Calculated properties

- OH-terminated amorphous SiO$_2$ (4.1 OH nm⁻²), band of the antisymmetric deformation of CH3 bonded to N (4 modes per cell) at the reacting site after the step O-H* + SiMe3(NMe2) → O-SiMe2(NMe2)* + CH4, computational cell 1.5 nm² in area: r²SCAN+rVV10 (remark: not checked against measurements; one small patch, and a learned potential made the glass; noisy force constants; the product may have lower forms) infrared intensity per cell for polarization perpendicular to the surface 9.4 km/mol
- bare (0001) facet of β-phase Si$_3$N$_4$, band of the antisymmetric C-H stretch of CH3 bonded to N (mixed with the symmetric C-H stretch of CH3 bonded to C; the lower in wavenumber of 2 such; 2 modes per cell) at the reacting site after the step Hf(NEtMe)4 → Hf(NEtMe)3* + NEtMe*, computational cell 1.5 nm² in area: PBEsol (remark: not checked against measurements; the product may have lower forms; rough, from few k-points) absolute IR intensity A per cell (E ∥ surface, both directions summed) 81 km/mol